DFT results

compound, space group, case, theory, remark, ρ(300 K) [μΩ·cm], experiment
LaGa2Al2, "I4/mmm, tetragonal", -, PBEsol, -, 18, -
SrRuSi3, "I4mm, tetragonal", -, r2SCAN, -, 31, -
Y4SiSeS2, P2/m, -, PBEsol, -, 22, -
TiW2MoSi8, "Pmmm, orthorhombic", -, PBEsol, -, 18, -
ZrTiCSe, "P-6m2, hexagonal", -, PBEsol, -, 18, -
NbTa2Mo3, "Amm2, orthorhombic", lattice fixed to that of NbW2Mo3, r2SCAN, -, 6, -
CoNiCuAl3, P3m1, +1.6% biaxial strain in the (11-20) plane, r2SCAN, -, 9, -
Li3Zn, "Fm-3m, cubic", -, r2SCAN, doubtful: two programs disagree under PBEsol, 20, -
silver gallium telluride, "R-3m, rhombohedral", -, PBEsol, -, 32, -
V4C2PS, "P-6m2, hexagonal", -, r2SCAN, -, 35, -
ScZn2Ga, "P4/mmm, tetragonal", -, r2SCAN, -, 16, -
Ti3AuN2, "P63/mmc, hexagonal", -, PBEsol, -, 39, -
vanadium, "Im-3m, cubic", -, r2SCAN, doubtful, 31, resistivity = 20.1 μΩ cm (298 K)
Zr6ZnSn, "Pm-3, cubic", -, PBEsol, -, 63, -
MgZrPdZn, "F-43m, cubic", -, r2SCAN, -, 31, -
Cu6InSb, "P-6m2, hexagonal", -, PBEsol, -, 10, -
HfIrGa5, "P4/mmm, tetragonal", -, PBEsol, -, 29, -
WNi2, "Cmcm, orthorhombic", -, r2SCAN, -, 18, -
TiW2Sn, "Ama2, orthorhombic", -, PBEsol, doubtful, 80, -
Au5Cu3, "P4/mmm, tetragonal", -, PBEsol, -, 3, -
titanium nitride, -, -, r2SCAN, doubtful: two programs disagree under PBEsol, 17, resistivity = 25 μΩ cm (rock-salt)
Ti3Sn, "I4/mmm, tetragonal", -, r2SCAN, -, 57, -
AuMgCu2, "P4/mmm, tetragonal", -, r2SCAN, -, 4, -
A15 Mo3Al, "Pm-3n, cubic", -, PBEsol, -, 19, resistivity = 45.9 μΩ cm (293 K)